First-principles data

When a random mixed crystal of GaP0.511Sb0.489 (F-43m, cubic) is calculated with r²SCAN+rVV10, the volume is 23.8 Å³/atom. We ran r²SCAN+rVV10 with HSE06 band edges on the point defect Sb(Sn) in Ag2SnTeSe2 (Cmc2_1, orthorhombic) (in the growth that favours it most) and found that its formation energy with Fermi level in mid gap is 0.61 eV.